Computed values

Formula	Symmetry	Case	Functional	Remark	Maximum zone-center phonon frequency (no LO-TO splitting) [cm⁻¹]
Sr2AgAuO4	C2/m	+1% biaxial strain in the (100) plane	r2SCAN meta-GGA	without LO-TO splitting	547